Formula	Symmetry	Case	Method	Remark	Result
CuCoTi<sub>2</sub>	P4/mmm	sheared by +6.75% between the [100] and [001] axes	PET-OMat-S (machine-learned potential)	-	energy relative to the unstrained cell 8.406 meV/atom; shear stress 3.150 GPa
Zn<sub>2</sub>HgMgS<sub>4</sub>	P3m1	+2.4% (0001) biaxial strain, out-of-plane dimension fixed	PET-OMat-S (machine-learned potential)	-	energy relative to the unstrained cell 10.34 meV/atom; mean in-plane stress, positive in tension 2.858 GPa
Na2TaNbO6	Fm-3m	+1% uniaxial strain along [110]	MACE-MPA-0 (machine-learned potential)	-	energy relative to the unstrained cell 0.862 meV/atom; uniaxial stress, positive in tension 2.171 GPa
CdLi<sub>2</sub>SiO<sub>4</sub>	C2/m	(001)-plane biaxial strain: +1.2%	PET-OMAD-S (machine-learned potential)	-	energy relative to the unstrained cell 1.866 meV/atom; mean in-plane stress, positive in tension 2.527 GPa
AuSi<sub>2</sub>N<sub>3</sub>	Cmc2<sub>1</sub>	(100)-plane biaxial strain: +2.4%	DFT (r2SCAN)	-	energy relative to the unstrained cell 13.70 meV/atom; mean in-plane stress, positive in tension 8.373 GPa
Al<sub>5</sub>YN<sub>6</sub>	P3m1	(11-20)-plane biaxial strain: +1.5%	PET-OMat-S+D3(BJ) (machine-learned potential)	-	energy relative to the unstrained cell 5.471 meV/atom; mean in-plane stress, positive in tension 5.113 GPa
diniobium carbide	P-3m1	-1.5% strain applied along the [11-20] axis	PET-OMAD-S (machine-learned potential)	-	energy relative to the unstrained cell 2.715 meV/atom; uniaxial stress, positive in tension -3.841 GPa
La2Ru6InSi3	Pmm2	-3% uniaxial strain along [001]	DFT-PBEsol	doubtful	energy relative to the unstrained cell 5.978 meV/atom
Zn<sub>3</sub>Mg<sub>2</sub>S<sub>5</sub>	R3m	(0001)-plane biaxial strain: -1.5%	PET-MAD-S 1.6+D3(BJ) (machine-learned potential)	-	energy relative to the unstrained cell 4.099 meV/atom; mean in-plane stress, positive in tension -2.128 GPa
PdRuMn<sub>6</sub>N<sub>2</sub>	P4/mmm	+1.5% (001) biaxial strain, out-of-plane dimension fixed	SevenNet-0 (machine-learned potential)	-	energy relative to the unstrained cell 1.523 meV/atom; mean in-plane stress, positive in tension 1.285 GPa
Zn2SSe	R3m	+2.4% uniaxial strain along [0001]	Stillinger-Weber (force field)	-	energy relative to the unstrained cell 4.235 meV/atom; uniaxial stress, positive in tension 2.664 GPa
TaLa<sub>2</sub>SbO<sub>8</sub>	Cm	(010)-plane biaxial strain: -1%	DFT (r2SCAN)	doubtful: it includes the strain energy of another functional's geometry	energy relative to the unstrained cell 3.792 meV/atom
Mg2ZnO3	Immm	-1% biaxial strain in the (010) plane	rigid-ion Morse (force field)	-	energy relative to the unstrained cell 2.037 meV/atom; mean in-plane stress, positive in tension -3.583 GPa
TaNbAl10	P312	+0.75% biaxial strain in the (0001) plane	DFT (r2SCAN)	-	energy relative to the unstrained cell 0.966 meV/atom; mean in-plane stress, positive in tension 1.429 GPa
In2Al3P3As2	R3m	+1.6% biaxial strain in the (0001) plane	PET-OMAD-S (machine-learned potential)	-	energy relative to the unstrained cell 5.329 meV/atom; mean in-plane stress, positive in tension 2.235 GPa
Ga<sub>3</sub>AlO<sub>6</sub>	Cm	(001)-plane biaxial strain: +0.75%	DFT-PBEsol	-	energy relative to the unstrained cell 1.050 meV/atom; mean in-plane stress, positive in tension 2.504 GPa
cubic perovskite STO	-	-4.5% strain applied along the [111] axis	MACE-MPA-0 (machine-learned potential)	-	energy relative to the unstrained cell 22.15 meV/atom; uniaxial stress, positive in tension -12.86 GPa
C15 YFe2	Fd-3m	-4.5% biaxial strain in the (111) plane	CHGNet 0.3.0 (machine-learned potential)	-	energy relative to the unstrained cell 35.72 meV/atom; mean in-plane stress, positive in tension -8.178 GPa
γ-TaNO	-	(001)-plane biaxial strain: -0.8%	DFT-PBEsol	-	energy relative to the unstrained cell 2.816 meV/atom; mean in-plane stress, positive in tension -3.950 GPa
TiNbO4	I-4m2	+1.5% uniaxial strain along [100]	MACE-MPA-0 (machine-learned potential)	-	energy relative to the unstrained cell 1.018 meV/atom; uniaxial stress, positive in tension 1.834 GPa
39R-silicon carbide	-	(0001)-plane biaxial strain: +4.5%	Tersoff (force field)	-	energy relative to the unstrained cell 70.44 meV/atom; mean in-plane stress, positive in tension 22.22 GPa
Mo2SeS3	-	sheet, -1.6% uniaxial strain along a shortest lattice vector	PET-MAD-S 1.6+D3(BJ) (machine-learned potential)	-	energy relative to the unstrained cell 3.074 meV/atom; uniaxial stress, positive in tension -2.082 N/m
BaNCSCl	P2<sub>1</sub>/m	-1.5% strain applied along the [010] axis	DFT-PBE	-	energy relative to the unstrained cell 0.478 meV/atom; uniaxial stress, positive in tension -0.400 GPa
niobium phosphide	I4<sub>1</sub>md	-1.6% strain applied along the [110] axis	DFT (r2SCAN)	-	energy relative to the unstrained cell 5.090 meV/atom; uniaxial stress, positive in tension -6.240 GPa